Calculated properties

Crystal & Symmetry & Case & Functional & Remark & Result \\
\hline
In$_4$AlPAs$_4$ & R3m & - & HSE06 & - & min. optical phonon freq. at Γ (imag. as negative) 36.22 cm⁻¹ \\
YTaN2 & R-3m & - & optB88-vdW & - & E$_f$ -1.71 eV atom⁻¹ \\
HgCd$_2$Zn$_3$Te$_6$ & P3m1 & - & PBEsol & - & min. optical phonon freq. at Γ (imag. as negative) 17.69 cm⁻¹ \\
W$_2$RuCu & Cmmm & in the W$_2$RuPt lattice & SOGGA11 & doubtful & Fermi-surface average of v$_F$ 4.358 10⁵ m/s \\
Zr$_2$V$_2$SnGe & Imma & - & PET-MAD-S 1.6 (machine-learned potential) & - & bulk elastic modulus 126 GPa \\
CoPt$_8$ & I4/mmm & +1.5% isotropic strain within the (001) plane & HSE06 & - & calculated band gap 0.00 eV \\
NaScBi$_2$O$_6$ & R3 & +3% isotropic strain within the (0001) plane & r2SCAN & - & min. optical phonon freq. at Γ (imag. as negative) 102.6 cm⁻¹ \\
Cd$_3$N$_2$ & P6$_3$/mmc & - & PBEsol & without LO-TO splitting & maximum zone-center phonon frequency (no LO-TO splitting) 452 cm⁻¹ \\
BiSbAs2 & R3m & -0.5% uniaxial strain along [1-100] & r²SCAN+D3(BJ) & doubtful & Fermi-surface average of v$_F$ 4.974 10⁵ m/s \\
Cd$_2$Hg$_3$Te$_5$ & R3m & -2% isotropic strain within the (0001) plane & r2SCAN & without LO-TO splitting & maximum zone-center phonon frequency (no LO-TO splitting) 156 cm⁻¹ \\
SrZn$_2$Ga$_3$ & P6/mmm & - & r2SCAN & - & volume 19.5 Å3/atom \\
L12 AlCu$_3$ & - & pressurized to 3 GPa & r2SCAN & - & a-axis lattice constant 3.620 angstrom; density 7.619 g/cm^3; mean nearest-neighbor separation 2.560 angstrom; mean distance between the aluminum site and the 12 closest atoms 2.560 angstrom \\
In$_5$Ge & Cmmm & - & MACE-MPA-0 (machine-learned potential) & doubtful: it relaxed to a cell whose proportions differ from the given one's by over 8% & min. optical phonon freq. at Γ (imag. as negative) 11.54 cm⁻¹ \\
Bi$_2$VSbO$_8$ & I-4 & pressurized to 20 GPa & r2SCAN & - & volume 11.8 Å3/atom \\
hexagonal CaH$_2$ & - & relaxed from Cmcm & PBEsol+D3 & - & structural energy difference relative to the Pnma form 36.25 meV/atom \\
Sr2TiNbO6 & I4/m & on the lattice of Sr2AlNbO6 & PBEsol & - & calculated band gap 0.00 eV \\